Calculated properties

Calculations on a Cl atom (bonded to Al) of intact adsorbed AlCl3 on uncovered (110) face of molybdenum (coverage 0.89 per nm²) with PBEsol ΔSCF on r2SCAN+rVV10 geometries (remark: not checked against measurements; at best metastable, as a reacted form is lower; a charge-transfer final state, so the main line may lie higher) yield a core-level Cl 2p3/2 binding-energy shift (relative to Cl bonded to Al in gaseous AlCl3, after adding the adsorbate-free surface's work function) of -3.05 eV. With r2SCAN ΔSCF on r2SCAN+rVV10 geometries, we obtain for a Cl atom (bonded to Mo, and to Al of the surface; one of 2 alike) of intact adsorbed MoOCl4 on clean α-Al$_{2}$O$_{3}$(0001) (coverage 0.73 per nm²) (remark: not checked against measurements; partly dissociated, with a bond stretched by over 18%; a bond of the surface opens) a core-level Cl 2p3/2 binding-energy shift (relative to Cl bonded to Mo in gaseous MoOCl4) of -1.35 eV, an initial-state part of the Cl 2p3/2 shift (relative to Cl bonded to Mo in gaseous MoOCl4) of -1.00 eV and a final-state (screening) part of the Cl 2p3/2 shift (relative to Cl bonded to Mo in gaseous MoOCl4) of -0.35 eV. Calculations on a Cl atom (in C3H7Cl2Si; bonded to Si; accepting an H bond from O; one of 2 alike) of the adsorbed product of the step O-H* + Si(nPr)Cl3 → O-Si(nPr)Cl2* + HCl on SiO$_{2}$(101) (α-cristobalite, single SiOH: 4.9 nm⁻²) (coverage 0.61 per nm²) with HSE06 ΔSCF on r2SCAN+rVV10 geometries (remark: not checked against measurements; the product may have lower forms) yield a core-level Cl 2p3/2 binding-energy shift (relative to Cl bonded to Si in gaseous Si(nPr)Cl3) of -0.39 eV. Calculations on a Cl atom (bonded to 3 Ru of the surface) of reacted HCl (split into Cl (on Ru) and H (on Ru)) on uncovered (0001) face of ruthenium (coverage 0.99 per nm²) with r2SCAN ΔSCF on r2SCAN+rVV10 geometries (remark: not checked against measurements; other products may be lower) yield a core-level Cl 2p3/2 binding-energy shift (relative to Cl bonded to H in gaseous HCl, after adding the adsorbate-free surface's work function) of -3.48 eV, an initial-state part of the Cl 2p3/2 shift (relative to Cl bonded to H in gaseous HCl, after adding the adsorbate-free surface's work function) of 1.02 eV and a final-state (screening) part of the Cl 2p3/2 shift (relative to Cl bonded to H in gaseous HCl, after adding the adsorbate-free surface's work function) of -4.50 eV. Calculations on a Cl atom (in Cl4Mo; bonded to Mo, and to Ni of the surface) of reacted MoCl5 (split into Cl4Mo (on Ni and Si) and Cl (on Si)) on bare Pnma-NiSi(010) (shortest cell edge along b) (coverage 0.89 per nm²) with r2SCAN ΔSCF on r2SCAN+rVV10 geometries (remark: not checked against measurements; the thin slab distorts; the surface is metastable, as it has a lower form; other products may be lower) yield a core-level Cl 2p3/2 binding-energy shift (relative to Cl bonded to H in gaseous HCl, after adding the adsorbate-free surface's work function) of -4.31 eV, an initial-state part of the Cl 2p3/2 shift (relative to Cl bonded to H in gaseous HCl, after adding the adsorbate-free surface's work function) of -0.37 eV and a final-state (screening) part of the Cl 2p3/2 shift (relative to Cl bonded to H in gaseous HCl, after adding the adsorbate-free surface's work function) of -3.94 eV. Calculations on a Cl atom (bonded to Si of the surface) of reacted ClF3 (split into Cl (on Si) and 3 × F (on Si)) on Si(100)-(2×1), with one NH2 and one H on each dimer, and every NH2 on the same side of the row (coverage 0.85 per nm²) with r2SCAN ΔSCF on r2SCAN+rVV10 geometries (remark: not checked against measurements; other products may be lower) yield a core-level Cl 2p3/2 binding-energy shift (relative to Cl bonded to 3 F in gaseous ClF3) of -8.66 eV, an initial-state part of the Cl 2p3/2 shift (relative to Cl bonded to 3 F in gaseous ClF3) of -6.50 eV and a final-state (screening) part of the Cl 2p3/2 shift (relative to Cl bonded to 3 F in gaseous ClF3) of -2.16 eV. With RPBE ΔSCF on r2SCAN+rVV10 geometries, we obtain for a Cl atom (bonded to 3 Ir of the surface) of the adsorbed product of the step HfCl4 → HfCl3* + Cl* on bare Ir(111) (coverage 0.98 per nm²) (remark: not checked against measurements; the product may have lower forms) a core-level Cl 2p3/2 binding-energy shift (relative to Cl bonded to Hf in gaseous HfCl4, after adding the adsorbate-free surface's work function) of -1.85 eV. Calculations on a Cl atom (bonded to Ru of the surface) of intact adsorbed SOCl2 on clean RuAl(110) (coverage 1.00 per nm²) with r2SCAN ΔSCF on r2SCAN+rVV10 geometries (remark: not checked against measurements; partly dissociated, with a bond stretched by over 18%; at best metastable, as a reacted form is lower) yield a core-level Cl 2p3/2 binding-energy shift (relative to Cl bonded to S in gaseous SOCl2, after adding the adsorbate-free surface's work function) of -3.91 eV, an initial-state part of the Cl 2p3/2 shift (relative to Cl bonded to S in gaseous SOCl2, after adding the adsorbate-free surface's work function) of -0.92 eV and a final-state (screening) part of the Cl 2p3/2 shift (relative to Cl bonded to S in gaseous SOCl2, after adding the adsorbate-free surface's work function) of -2.99 eV. Calculations on a Cl atom (bonded to Ta; Cl-Ta 2.33 Å) of intact adsorbed TaCl5 on hydroxylated monoclinic HfO$_{2}$($\bar{1}$11) surface (2.3 terminal OH/nm², 2.3 bridging OH/nm²) (coverage 0.76 per nm²) with HSE06 ΔSCF on r2SCAN+rVV10 geometries (remark: not checked against measurements; a bond of the surface opens) yield a core-level Cl 2p3/2 binding-energy shift (relative to Cl bonded to Ta in gaseous TaCl5, 2.27 Å from its heavy neighbour) of -2.60 eV.